DFT results

With LDA, we obtain for NbRu2Cu [P4/mmm] a density of states within about 0.2 eV of the Fermi level of 1.074 states/eV per atom and a mean Fermi velocity of 3.109 10⁵ m/s. Calculations on zinc aluminate spinel [Fd-3m] ((111) in-plane biaxial strain of +1.2%) with PET-MAD-S 1.6 (machine-learned potential) yield an energy relative to the unstrained cell of 3.555 meV/atom and a mean in-plane stress, positive in tension of 4.995 GPa.